{"formula": "Nb2Te", "sg": "P4/nmm", "xc": "r²SCAN+rVV10", "remark": "metallic, and in good metals electrons carry most of the heat", "electronic thermal conductivity by Wiedemann Franz at 300 K (r2SCAN) [W/(m K)]": 4.1, "bulk over shear modulus": 2.02, "longitudinal sound speed [km/s]": 3.88, "transverse sound speed [km/s]": 2.12, "mean sound speed [km/s]": 2.36, "Debye temperature [K]": 252, "minimum lattice thermal conductivity [W/(m K)]": 0.58}
{"formula": "C18H16N2O2S2", "sg": "P-1", "xc": "r²SCAN+rVV10 shifted to the HSE06 gap", "onset of direct absorption at 1 per μm [eV]": 3.97, "theoretical onset above band gap [eV]": 0.22, "onset of direct absorption at 10 per μm [eV]": 4.09, "direct absorption at 589 nm [per μm]": 0.00, "efficiency of an ideal solar cell 0.5 μm thick by direct absorption [%]": 0.1}